Calculated properties

| Crystal | Space group | Method | Remark | Formation energy [eV per atom] | measured |
|---|---|---|---|---|---|
| tetragonal gallium antimonide (GaSb) | No. 129 | LDA | doubtful: it includes the strain energy of another functional's geometry | 0.16 | GaSb (ZnS type, F-43m): formation enthalpy -41.7 kJ/mol (298 K) |
| orthorhombic Mo2RuCoSi2 (molybdenum ruthenium cobalt silicide) | No. 47 | BLYP | doubtful: it includes the strain energy of another functional's geometry | 0.02 | - |
| orthorhombic ordered Ge0.5Sn0.25Si0.25O2 | No. 71 | GGA-PBEsol | - | -1.97 | - |
| TaPtSi | F-43m | GGA-PBE | - | -0.33 | - |
| orthorhombic Ag3Pt3Si2 (silver platinum silicide) | No. 47 | LDA | - | -0.13 | - |
| tetragonal intermetallic AuIn4 | No. 139 | r²SCAN+rVV10 | doubtful: it includes the strain energy of another functional's geometry | -0.06 | - |
| Pb2HfSnO6 | P4/mmm | r²SCAN+rVV10 | doubtful: it includes the strain energy of another functional's geometry | -2.32 | - |
| orthorhombic GeC2O6 | No. 21 | MACE-MPA-0 (machine-learned potential) | - | -1.07 | - |
| orthorhombic ordered W0.5Mo0.5 | No. 65 | GGA-PBEsol | - | -0.01 | - |
| trigonal Li2Ag4O3 (lithium silver oxide) | No. 164 | SevenNet-0 (machine-learned potential) | - | -0.46 | - |
| beta-tin nitride | No. 176 | MS2 | doubtful: it includes the strain energy of another functional's geometry | 0.20 | - |
| PdCo3GeSi | Pmma | MACE-MPA-0 (machine-learned potential) | - | -0.24 | - |